First-principles data

formula, space group, case, theory, surface energy σ [J/m2]
Li2Nb2Se3S, P3m1, "(11-20) surface, 3.4 Å film", GGA-PBEsol, 1.14